Calculated properties

Compound, Symmetry, System, Method, Remark, Result
Ti2TeSe6, "C2/m, No. 12", "2D sheet, 3 layers thick", r2SCAN+D3(BJ), -, mean NN distance 2.571 Å; separation of the outermost nuclei along the surface normal 15.53 Å; average layer spacing d_avg 6.184 Å
WMoS3Te, Pm, "sheet, 2 layers", HSE06+D3, -, theoretical bandgap 1.8 eV
Ni6In2C, P4/mmm, "neutral N interstitial, 36-atom cell, from the pure elements", DFT-r2SCAN, doubtful: the cell's symmetry or starting geometry may have kept it from a lower structure, defect formation energy 2.0 eV
V3B2, "P4/mbm, No. 127", "(101) surface plane, 5.3 Å slab", DFT-HSE06, -, mean density of states in a window of roughly ±0.2 eV centred on E_F 0.387 states/eV per atom
ScPt2In, "Fm-3m, No. 225", "(110) surface plane, 11.5 Å slab", DFT-PBEsol, -, surface energy σ 1.2 J/m²
Hg3Zn3S4Te2, "Cm, No. 8", -, PET-OMat-S (machine-learned potential), -, bulk modulus B 48 GPa
Sr2LaF8, Immm, -, PET-MAD-S 1.6 (machine-learned potential), -, atomic volume 13 Å³ per atom
Ti2Sn, "P63/mmc, No. 194", "substitutional Sb on the Sn site, Sb doping level: 12.5%", DFT-PBEsol, -, mean density of states in a window of roughly ±0.4 eV centred on E_F 0.951 states/eV per atom
Mg2Y3Sc, "P4/mmm, No. 123", "(101) surface plane, 7.0 Å slab", DFT-PBEsol, "doubtful: the cells may differ in a second way, such as a distortion that only some of them made, so their differences needn't come from the stated change", work function Φ 3.2 eV
Hf2Zr2Al2C5, Cm, "Si substituting for Al (4-fold site), 1 in 6", DFT-r2SCAN, -, substitutional energy 0.2 eV
Ga4TeSeS2, -, "Sb substituting for Se in a sheet, 1 in 4", DFT-PBEsol, -, theoretical maximum bandgap in the neighbourhood of the Fermi energy 1.227 eV; theoretical E_gap (HOMO-LUMO) 0.104 eV
VW, "Pm-3m, No. 221", "neutral interstitial B, 32-atom supercell", r2SCAN+D3(BJ), -, mean density of states in a window of roughly ±0.4 eV centred on E_F 0.765 states/eV per atom
CBTS, "P3121, No. 152", "substitutional Se on the S site (site 1 of 2), site fraction 1/12", r2SCAN+D3(BJ), -, substitutional energy 0.4 eV
KSO4, "P-1, No. 2", "neutral O vacancy (site 3 of 4), 24-atom supercell", RS-DDH, -, theoretical maximum bandgap in the neighbourhood of the Fermi energy 7.919 eV; theoretical E_gap (HOMO-LUMO) 7.919 eV
Hf5IrGa2, Fmmm, "neutral Hf vacancy (4-fold site), 32-atom cell", DFT-r2SCAN, -, mean density of states in a window of roughly ±0.4 eV centred on E_F 0.922 states/eV per atom
MgPt5Zn4, "P4/mmm, No. 123", "(110) surface plane, 8.1 Å slab", DFT-HSE06, -, mean density of states in a window of roughly ±0.2 eV centred on E_F 0.247 states/eV per atom